aniline adsorbed on Mo(110), with half a layer of O in threefold hollows (2×1), coverage 0.89 × 10¹⁴ cm⁻², molecular state
functional: vdW-DF2
d_min(N_ads-Mo_surf): 2.49 angstrom